Computed values

At the DD-RSH-CAM level, interstitial Pt in rhombohedral Bi2Se3 (space group R-3m) (remark: a lower state may be missing; spin-orbit coupling matters here, and is left out; less sure for a partly filled d or f shell; this method missed its lab check) shows a (2+/0) CTL above the VBM of 0.35 eV and a (2+/0) CTL below the CBM of 0.40 eV.
According to binary-encounter-Bethe (BEB) theory on Hartree-Fock orbitals with an ωB97M-V threshold, gaseous GeClBr2 (name: dibromochlorogermyl radical) (remark: this method missed its lab check) has a maximum total electron-impact ionization cross section of 13.7 Å².
According to HISS + one-dimensional multiphonon theory with HSE06 coupling, a Mg_Si-H_i pair in 4H-SiC (Si k-site, spin moment 2 μB at q = +1, 1 μB at q = 0, not the ground-state structure at q = +1 but a metastable one) (remark: the carrier moves to other atoms on the way, and a lower barrier may exist; near or past the s-wave limit, so it only shows fast capture; such values missed their lab check badly, and real capture can be far faster) has a hole trapping cross-section at 300 K, direct multiphonon mechanism, trap charge 0 before capture of 4.2e-14 cm².
According to r2SCAN+rVV10 on r2SCAN geometries, cleavage through a sheet of Mn on Cu sites in the (111) plane of Cu (space group Fm-3m) (6.03 Mn per nm² or 1 per 3 primitive cells of the plane, neutral cell, cut between atomic planes 2.06 Å apart) (remark: not checked against measurements) has a relaxed work of separation W_sep (both surfaces combined) of 3.60 J m-2.
At the RPBE//rev-vdW-DF2 level, cyclo[CH(CH3)CH2CH2CH2CH2]* + * → cyclo[C(CH3)CH2CH2CH2CH2]* + H* over Ir(100) (remark: not checked against measurements) shows a reaction energy for separately adsorbed reactants and products of 0.14 eV.
At the r2SCAN+rVV10 level, the etch step (*O)2SiF2 + HF(g) → (*O)SiF3 + *OH (HF breaking the Si-O back bond, with a neighbouring group of the surface as the proton's relay; once the site has reacted with 1 HF) on α-cristobalite SiO2 (101) slab, NH2 coverage 4.9 nm⁻² (lateral cell size: 1.63 nm²) (remark: the surface is metastable, as it has a lower form) shows an energy of the highest occupied state of the initial slab, referenced to vacuum of -6.10 eV, a lowest unoccupied orbital energy of the initial slab on the absolute vacuum scale of -0.73 eV and an out-of-plane dipole change per cell with the reaction products still adsorbed (relative to the surface before reaction, positive outwards) of 0.19 e Å.
At the r2SCAN meta-GGA level, Re_Mg in MgZn7Se8 (space group F-43m) (ordered alloy) (remark: this charge state isn't settled) shows a QTAIM charge of the Re atom with the defect in the 0 charge state of 0.73 e.
According to r2SCAN on HSE06 geometries, Mg on In's site next to Zr on In's site in bixbyite In2O3 (space group Ia-3) (charge +1, spin 1/2, on the In site with 6 O at a mean 2.18 Å and the In site with 6 O at a mean 2.19 Å, about C1 symmetry, nucleus: In with 5 O at 2.09 to 2.19 Å, 2.58 Å from the atom with the most spin) (remark: the isotropic part lacks core polarization) has an indium-115 isotropic HFC constant of -201 MHz and an axial hyperfine parameter b for indium-115 (with A∥ = a + 2b) of 1.52 MHz.
At the rev-vdW-DF2 level, the reaction CHCHCHCHCCHCH* → CHCHCHCHC* + C2H2* on Al/Cu-terminated η2-CuAl(001) (axes b < c < a) (remark: not checked against measurements) shows a reaction energy for separately adsorbed reactants and products of 0.51 eV.
According to r2SCAN with a full core hole, an O atom (neighbours Ga at 1.91 Å (which has 5 O), Zn at 2.01 Å (4 O), Zn at 2.03 Å (4 O), Zn at 2.19 Å (5 O)) in low-density amorphous InGaZnO4 (5.53 g/cm³) (melt-quench model no. 5, without defects, 1 eV smearing, energy calibration from the experimental ZnO peak position) (remark: such values missed their lab check; a learned potential made the glass) has a X-ray absorption onset E_onset at the O K edge (0.25 Mb criterion) of 532.16 eV, an intensity-weighted mean energy of the O K-edge absorption (528–548 eV) of 538.45 eV, an energy of the 1st of 4 peaks in the oxygen K-edge X-ray absorption spectrum of 534.5 eV, a position of the 2nd of 4 oxygen K-edge absorption peaks of 537.0 eV, an energy of the 3rd of 4 peaks in the O K-edge XAS spectrum of 540.5 eV and a photon energy of the 4th of 4 absorption maxima at the oxygen K edge of 544.8 eV.
At the HSE06 + Boltzmann transport with a constant relaxation time level, CaCuSn (space group Imm2) (crystal structure from r2SCAN, cell edges a, c, b in order of increasing length) (remark: the same calculation in r2SCAN missed its lab check on Hall coefficients for a constant mean free path; so anisotropic that a polycrystal's value can lie far from the mean) shows an ordinary RH (B ∥ a, B → 0, 295 K) of 6.64 ×10⁻¹⁰ m³/C, an ordinary Hall coefficient R0 at 295 K in a weak field parallel to b (negative for electron-like carriers) of 12.9 ×10⁻¹⁰ m³/C, an ordinary Hall coefficient R0 in the low-field limit (T = 295 K, H ∥ c, negative for electrons) of 5.13 ×10⁻¹⁰ m³/C and an ordinary Hall effect (OHE) coefficient averaged over orientations at 295 K (weak field, negative for electrons) of 8.23 ×10⁻¹⁰ m³/C.
At the HSE06 on r2SCAN+rVV10 geometries level, Pca2₁ ZrO2 with 6.25% Lu on cation sites, compensated by vacancies on 1.56% of O sites (film orientation (001), -2% biaxial strain, single quasi-random Zr30Lu2O63 supercell, lowest unconstrained path located for switching 32 formula units) shows a theoretical Eg (at the transition state) of 5.35 eV.
According to HSE06 hybrid DFT, F on O's site next to Ge on Al's site in alpha-Al2O3 (space group R-3c) (charge -1, spin 1/2, about C1 symmetry) (remark: this charge is never the stable one) has a summed spin population Σρ(Al) of 0.07 electrons, a summed spin population Σρ(F) of 0.02 electrons, a summed spin population Σρ(Ge) of 0.56 electrons and a summed spin population Σρ(O) of 0.36 electrons.
According to HSE06 hybrid DFT, Y on Hf's site next to interstitial H in HfZrO4 (space group Pc) (polar orthorhombic phase, Hf and Zr in alternate (001) planes, charge +1, spin 1/2, about C1 symmetry, nucleus: O with 2 Zr at 2.11 to 2.16 Å, 1 O at 2.34 Å and 1 Y at 2.38 Å, with the most spin) has a l = 1 component of the spin population in the atom's PAW sphere of 0.511 electrons.
At the RPBE//r2SCAN+rVV10 level, the reaction O(surface) + 1/2 S2(g) → S(surface) + 1/2 O2(g) on bixbyite Y2O3(111) with 4.6 O nm⁻² substituted by S, starting from the clean surface (in-plane supercell area: 1.94 nm2) (remark: not checked against measurements; a rebuilt layer, which a real surface needn't reach) shows a ΔEr averaged over coverage from 0 to this value of 1.71 eV.
At the HSE06 on r2SCAN geometries level, an O atom (bonded to 3 In and 1 Ga; 3.37 Å from the defect) at an O vacancy holding one H (charge +1; as H on metal; the missing O was bonded to 3 In and 1 Ga; nearest metals Ga at 1.8 Å, In at 2.2 Å, In at 2.3 Å, In at 2.8 Å and Ga at 3.4 Å) in amorphous In-Ga mixed oxide with a molar In-to-Ga ratio of 3:1 (remark: such values missed their lab check; a learned potential made the glass) shows a ¹⁷O QCC (C_Q) of -3.29 MHz.
According to rev-vdW-DF2//r2SCAN+rVV10, the reaction PH2C(CH3)3(g) → PHC(CH3)3* + H* (dissociative adsorption) at two atoms of one trimer (bare As and bare As) on clean InAs(111)B(2×2) slab (1.92 nm² simulation cell) (remark: r2SCAN+rVV10 missed its lab check on barriers; a lower path may exist) has a surface reaction barrier from the adsorbed reactant, E_act of 1.31 eV, a transition-state energy relative to the separated reactants of 0.93 eV, a reverse activation energy of 1.15 eV and an overall barrier height, largest energy difference between any state and a later, higher one of 1.31 eV.
According to rev-vdW-DF2//r2SCAN+rVV10, the etch step (*Ge)2(*SiCl)SiCl + Cl(g) → (*Ge)(*SiCl)SiCl2 + *Ge• (Cl• breaking the Si-Ge back bond, from the Si side; Ge in place of two of the site's Si neighbours) on Si(100)-(2×1):Cl with one Cl on each dimer atom (in-plane supercell area: 1.18 nm2) (remark: not checked against measurements; without the halogen atom's spin-orbit coupling) has an adsorption energy before reaction (negative if bound) of -0.42 eV.
According to PBEsol on HSE06 geometries, a C_N-Zr_Al pair in AlN (charge +1, spin 1/2, about C3v symmetry, nucleus: C with 3 Al at 1.97 Å and 1 Zr at 2.10 Å, part of the defect and with the most spin) has a carbon-13 contact hyperfine coupling of 48.8 MHz, an axial component b of the carbon-13 hyperfine tensor (A∥ = a + 2b) of 51.6 MHz and an integrated spin magnetization in the atom's Voronoi volume of 0.571 electrons.
At the r2SCAN on r2SCAN+rVV10 geometries level, an N atom (bonded to 2 C and Si, and to Hf of the surface) of intact adsorbed SiH3(NEt2) on OH-terminated amorphous HfO2 (6.7 OH nm⁻²) (θ = 0.84 nm⁻²) (remark: one small patch, and a learned potential made the glass) shows a ground-state Bader charge of N of -1.49 e, a Bader atomic charge q(N) in the core-hole final state, hole charge counted of -1.32 e and an increase in the adsorbate's Bader electron population with the core hole (an overestimate of the charge transfer) of 0.15.
According to PBEsol on HSE06 geometries, a Ge dangling bond (backed by three Ge) (charge -1; 1.3 Å into the Ge from the interface; nearest its centre are Ge at 0.0 Å, Ge at 2.5 Å and Ge at 2.5 Å) in a stack of GeO2 on Ge(001) (remark: atoms' shifts narrowly missed their lab check; one small model of the interface) has a defect-induced Ge 2p core-level binding-energy shift without final-state effects, for an individual atom 0.0 Å from the defect centre of -0.83 eV, an initial-state Ge 2p core-electron binding energy shift (ΔCEBE) induced by the defect on one atom lying 2.5 Å from its centre, the lower in value of 2 classes at that radius of -0.59 eV, an initial-state contribution to the defect-induced Ge 2p binding-energy shift ΔEB, averaged over 2 atoms 2.5 Å from the defect center (algebraically higher of 2 distinct shifts at that distance) of -0.42 eV, a defect-induced O 1s core-level binding-energy shift without final-state effects, for an individual atom 3.1 Å from the defect centre of -0.21 eV, a defect-induced O 1s core-level binding-energy shift without final-state effects, for an individual atom 3.4 Å from the defect centre of -0.49 eV and a defect-induced O 1s core-level binding-energy shift without final-state effects, for an individual atom 3.6 Å from the defect centre of -0.48 eV.
At the r2SCAN meta-GGA level, a Zn atom (bonded to 4 O and 1 H; to 4 O without the defect; 1.90 Å from the defect) at interstitial H (charge -1; as H on metal; nearest metals In at 1.8 Å, Zn at 1.9 Å, Ga at 2.7 Å, Zn at 2.8 Å and In at 3.6 Å) in amorphous 2:1:2 indium-gallium-zinc oxide (remark: not checked against measurements; a learned potential made the glass; usually not the lowest form at this charge; includes a lasting rearrangement of the glass; without the cell's charged background, about 0.2 eV higher per unit of positive charge; with the core hole its sign may differ) shows a Zn 1s binding energy shift without final-state effects, relative to the Zn average in the defect-free film of 0.35 eV and a ΔEB(Zn 1s, initial state) with respect to the same site in the defect-free cell of 0.34 eV.
According to PBEsol on HSE06 geometries, Ag_Si in beta-Si3N4 (space group P63/m) (charge -1, spin 1, about Cs symmetry, nucleus: N with 2 Si at 1.64 to 1.66 Å and 1 Ag at 2.02 Å, 2.02 Å from the atom with the most spin, mean of 2 alike) has a ¹⁴N isotropic hyperfine coupling constant of 4.31 MHz, a ¹⁴N dipolar HFCC A_dip (A∥ = A_iso + 2A_dip) of 2.17 MHz, a ¹⁴N NQCC of -1.33 MHz and an integrated spin magnetization in the atom's Voronoi volume of 0.181 electrons.
According to HSE06 + a hydrogenic model with r2SCAN's band mass, B on Zn's site in MgZn3Se4 (space group P-43m) (an ordered alloy) (remark: the host's gap may be too narrow; this method missed its lab check) has a (1+/0) CTL above the VBM of 2.61 eV and a (1+/0) CTL below the CBM of 0.03 eV.